DFT results

Compound & System & Functional & Remark & Result \\
\hline
CoCp2 adsorbed on hydroxylated monoclinic HfO2(001), with 7.6 bridging OH per nm² & coverage 0.95 × 10¹⁴ cm⁻², molecular state & rev-vdW-DF2//r2SCAN+rVV10 & not checked against measurements & energy of adsorption, negative when adsorption is favorable -0.57 eV \\
N$_2$H$_4$ adsorbed on the Ir(100) surface & - & optB88-vdW//rev-vdW-DF2 & the same calculation in rev-vdW-DF2 missed its lab check & E$_{ad}$ (negative = bound) -1.90 eV; formation energy referenced to gas-phase NH$_3$ and H$_2$ -0.02 eV \\
MoO$_2$Cl$_2$(ads) on bare monoclinic-phase ZrO$_2$(001) & coverage 0.93 × 10¹⁴ cm⁻², molecular state & rev-vdW-DF2//r2SCAN+rVV10 & not checked against measurements; partly dissociated, with a bond stretched by over 18%; the surface is metastable, as it has a lower form; at best metastable, as a reacted form is lower in r2SCAN+rVV10; a bond of the surface opens & energy of adsorption, negative when adsorption is favorable -2.89 eV \\
BF3 adsorbed on hydroxylated wurtzite ZnO(0001), with 5.6 bridging OH per nm² & coverage 0.92 per nm², intact & HSE06-D3//r2SCAN+rVV10 & not checked against measurements; the slab has an unscreened polarization field; a bond of the surface opens & energy of adsorption, negative when adsorption is favorable -2.45 eV \\
RuCp2 adsorbed on AlN(10-10), with one OH on each top Al and one H on each top N & coverage 1.08 × 10¹⁴ cm⁻², molecular state & rev-vdW-DF2//r2SCAN+rVV10 & not checked against measurements; the surface is metastable, as it has a lower form & energy of adsorption, negative when adsorption is favorable -0.46 eV \\
SiH3(NMe2) adsorbed on α-quartz SiO2(10-10) with 7.6 vicinal silanols per nm² & coverage 0.76 × 10¹⁴ cm⁻², molecular state & HSE06-D3//r2SCAN+rVV10 & the same calculation in r2SCAN+rVV10 missed its lab check & energy of adsorption, negative when adsorption is favorable -0.77 eV \\
SiMe3Cl adsorbed on fluorinated anatase TiO2(001), with 4.7 terminal F per nm² & coverage 0.78 per nm², intact & RPBE-D3//r2SCAN+rVV10 & not checked against measurements; the real surface's reconstruction is left out; at best metastable, as a reacted form is lower in r2SCAN+rVV10 & energy of adsorption, negative when adsorption is favorable -0.37 eV \\
MeOH adsorbed on GaN(10-10), with one NH2 on each top Ga and one H on each top N & coverage 1.01 × 10¹⁴ cm⁻², molecular state & rev-vdW-DF2//r2SCAN+rVV10 & not checked against measurements & energy of adsorption, negative when adsorption is favorable -0.60 eV \\